Calculated properties

AgBi5Nb4O18 (space group Cm) was studied in DD-r2SCANH with spin-orbit coupling, where its calculated bandgap energy equals 3.69 eV.

RbScO2 (space group P63/mmc) was studied in r²SCAN, where its crystal density equals 4.61 g/cm3, its energy relative to competing phases equals -27 meV atom⁻¹ and its atomization energy per atom equals 5.55 eV atom⁻¹.

Within HSE06, In6ReO12 (space group R-3) is found to have a total magnetic moment per atom of 0.00 μB/atom.

Within r2SCAN+rVV10, the (010) surface of GaTeI (space group Pnma) is found to have a surface energy σ of 0.13 J m-2.

Within r²SCAN, InAl2N3 (space group Cmc21) is found to have a V/N of 11.8 Å3/atom.

Within r²SCAN, V in dilute solid solution in hexagonal TaSi2 is found to have a solution energy of V of -1.16 eV, an E_sol(V) at the solubility limit of 0.24 eV and a V solute misfit volume ΔV of -4.9 Å3.

The H_i defect in BiCd2AlO6 (space group R3) was studied in the study of a defect in HSE06 (with r2SCAN+rVV10's lattice and size correction), where its formation energy of interstitial H⁺ at the valence band maximum (HSE06, relative to H2 gas) equals -2.19 eV.

Sc5HfN5 (space group C2/m) was studied in r2SCAN+rVV10, where its crystal density equals 5.74 g/cm3, its energy relative to competing phases equals 28 meV atom⁻¹, its atomization energy per atom equals 6.74 eV atom⁻¹ and its electronic density of states at the Fermi level N(EF) equals 0.28 per eV per atom.